{"compound": "amorphous oxide with a metal composition of In:Ga:Zn = 2:1:3", "system": "In atom (neighbours O at 2.11, 2.20, 2.20, 2.26, 2.31 and 2.34 Å; nearest metal Zn at 3.20 Å; 4.17 Å from the defect) at an O vacancy with one H 2.9 Å away (charge 0; as H on metal; the missing O was bonded to 3 In; the metals nearest to the vacant site are In at 2.1 Å, In at 2.5 Å, In at 2.6 Å, Ga at 2.7 Å and Ga at 3.1 Å)", "method": "HSE06 on r²SCAN geometries", "remark": "a learned potential made the glass; the structure isn't a minimum in HSE06; it may ionize in a larger cell; this form is never the stable one in HSE06", "local s spin magnetization inside the PAW sphere [electrons]": 0.005, "p-electron spin moment of the atom within its PAW sphere [electrons]": 0.002, "d spin density integrated over the atom's PAW sphere [electrons]": 0.000}
{"compound": "amorphous In-Ga oxide (In:Ga = 1:5)", "system": "O atom (neighbours Ga at 1.87 Å (which has 5 O), Ga at 1.89 Å (4 O), In at 2.26 Å (6 O); 4.05 Å from the defect) at an O vacancy holding one H (charge 0; as H on metal; the missing O was bonded to 1 In and 2 Ga; nearest metals Ga at 1.9 Å, In at 2.2 Å, Ga at 2.3 Å, Ga at 3.1 Å and Ga at 3.5 Å)", "method": "LAK on r²SCAN geometries", "remark": "a learned potential made the glass; this form is never the stable one in HSE06", "local s spin magnetization inside the PAW sphere [electrons]": 0.006, "p-electron spin moment of the atom within its PAW sphere [electrons]": 0.054}
{"compound": "amorphous oxide with a metal composition of In:Ga:Zn = 10:1:1", "system": "O atom (neighbours Ga at 2.03 Å (which has 5 O), In at 2.07 Å (4 O), In at 2.10 Å (5 O), In at 2.29 Å (6 O); 3.58 Å from the defect) at an O vacancy holding one H (charge 0; as H on metal; the missing O was bonded to 4 In; nearest metals In at 1.9 Å, In at 2.0 Å, In at 2.5 Å, In at 2.9 Å and In at 4.1 Å)", "method": "r2SCAN meta-GGA", "remark": "a learned potential made the glass; it may ionize in a larger cell; this form is never the stable one in HSE06", "local s spin magnetization inside the PAW sphere [electrons]": 0.004, "p-electron spin moment of the atom within its PAW sphere [electrons]": 0.041}
{"compound": "amorphous In-Ga oxide (In:Ga = 1:2)", "system": "In atom (neighbours O at 2.07, 2.15, 2.23 and 2.27 Å; nearest metal Ga at 3.15 Å; 5.0 Å from the defect) at an O vacancy holding one H (charge 0; as H on metal; the missing O was bonded to 3 Ga; nearest metals Ga at 1.6 Å, Ga at 2.2 Å, Ga at 2.6 Å, Ga at 2.8 Å and Ga at 3.1 Å)", "method": "HSE06 on r²SCAN geometries", "remark": "a learned potential made the glass; this form is never the stable one in HSE06", "local s spin magnetization inside the PAW sphere [electrons]": 0.069, "p-electron spin moment of the atom within its PAW sphere [electrons]": 0.042, "d spin density integrated over the atom's PAW sphere [electrons]": 0.009}
{"compound": "amorphous oxide with a metal composition of In:Ga:Zn = 1:2:1", "system": "H atom (neighbours Ga at 1.58 Å (which has 3 O), Ga at 1.99 Å (3 O); nearest O at 2.66 and 2.67 Å) at an O vacancy holding one H (charge 0; as H on metal; the missing O was bonded to 2 Ga and 1 Zn; nearest metals Ga at 1.7 Å, Ga at 1.9 Å, Zn at 2.6 Å, Ga at 3.0 Å and Ga at 3.2 Å)", "method": "r2SCAN meta-GGA", "remark": "a learned potential made the glass; it may ionize in a larger cell; this form is never the stable one in HSE06", "local s spin magnetization inside the PAW sphere [electrons]": 0.007}
{"compound": "amorphous In-Zn oxide (In:Zn = 2:1)", "system": "In atom (neighbours O at 2.08, 2.12, 2.12, 2.14, 2.21 and 2.54 Å; nearest metal Zn at 3.20 Å; 4.69 Å from the defect) at an O vacancy holding one H (charge 0; as H on metal; the missing O was bonded to 2 In and 1 Zn; nearest metals In at 2.1 Å, In at 2.2 Å, Zn at 2.8 Å, In at 3.5 Å and Zn at 3.7 Å)", "method": "LAK on r²SCAN geometries", "remark": "a learned potential made the glass; it may ionize in a larger cell; this form is never the stable one in HSE06", "local s spin magnetization inside the PAW sphere [electrons]": 0.002, "p-electron spin moment of the atom within its PAW sphere [electrons]": 0.001, "d spin density integrated over the atom's PAW sphere [electrons]": 0.001}
{"compound": "non-crystalline Ga-Zn oxide of metal composition Ga:Zn = 1:1", "system": "Ga atom (neighbours O at 1.82, 1.82, 1.86 and 1.91 Å; nearest metal Zn at 3.08 Å; 4.43 Å from the defect) at an O vacancy (charge +1; the missing O was bonded to 2 Ga and 1 Zn; nearest metals Ga at 1.6 Å, Ga at 2.0 Å, Zn at 2.4 Å, Zn at 3.1 Å and Zn at 3.2 Å)", "method": "LAK on r²SCAN geometries", "remark": "a learned potential made the glass; this form is never the stable one in HSE06", "local s spin magnetization inside the PAW sphere [electrons]": 0.002, "p-electron spin moment of the atom within its PAW sphere [electrons]": 0.003, "d spin density integrated over the atom's PAW sphere [electrons]": 0.001}
{"compound": "amorphous oxide with a metal composition of In:Ga:Zn = 2:3:1", "system": "In atom (neighbours O at 2.08, 2.10, 2.13, 2.19 and 2.31 Å; nearest metal Ga at 3.03 Å; 5.51 Å from the defect) at an O vacancy holding one H (charge 0; as H on metal; the missing O was bonded to 1 In and 2 Ga; nearest metals Ga at 1.8 Å, Ga at 2.0 Å, In at 2.5 Å, In at 2.6 Å and Ga at 3.5 Å)", "method": "LAK on r²SCAN geometries", "remark": "a learned potential made the glass; it may ionize in a larger cell; this form is never the stable one in HSE06", "local s spin magnetization inside the PAW sphere [electrons]": 0.011, "p-electron spin moment of the atom within its PAW sphere [electrons]": 0.002, "d spin density integrated over the atom's PAW sphere [electrons]": 0.000}